DFT results

| Formula | Space group | System | Method | Result |
|---|---|---|---|---|
| GaAg2Mg6 | P-3m1 | - | r²SCAN | formation energy -0.11 eV/atom |
| VLiCs2I6 | P-3m1 | under uniaxial strain of +3% in the [0001] direction, other dimensions fixed | r²SCAN | mean distance to the nearest neighbour 3.077 Å; shortest distance from Cs to its first shell of neighbours 4.094 Å; longest distance from Cs to its first shell of neighbours 4.572 Å |